DFT results

When lithium zinc orthosilicate (space group Pmn21, No. 31) is calculated with r2SCAN meta-GGA, the single-particle level of the hole polaron measured from the VBM is 1.82 eV and the self-trapping energy EST of a hole is 0.65 eV.

We ran r2SCAN meta-GGA on the (001) surface of TiTaN2 (space group P4/mmm) and found that its γ_surf is 1.48 J/m2.

When a dilute Sn impurity in HfTiN2 (space group R-3m, No. 166) is calculated with r2SCAN meta-GGA, the Sn solution enthalpy is 4.46 eV, the heat of solution of tin at its solubility limit is 4.46 eV and the relaxation volume of the Sn solute is 7.0 Å³.

When the zinc monoselenide (11-22) surface (space group P63mc, No. 186) is calculated with r2SCAN+rVV10, the γ_surf is 0.63 J/m2. In experiments on ZnSe (F-43m), the surface energy is 0.6 J/m² ((110) face, fracture energy, fracture experiments).